Calculated properties

Ba2Pt6GaGe (space group R-3m), neutral Ge antisite on the Pt site (Ge_Pt), 30-atom supercell, elemental reference states by PET-OMAD-S (machine-learned potential) => formation energy 0.4 eV
Sr2NiZn3Ga4 (space group C222), Pb-for-Ga substitution (Pb_Ga) (site 1 of 3), 1 of 12 replaced by r²SCAN+SOC (remark: doubtful: it includes the strain energy of another functional's geometry) => substitution energy 0.5 eV